Cu2O, doped with 10^16 cm⁻³ Na, grown at 1100 °C with anion share 1 was studied in VASP (PBEsol with hybrid band edges), where its acceptor energy level equals 0.145 eV.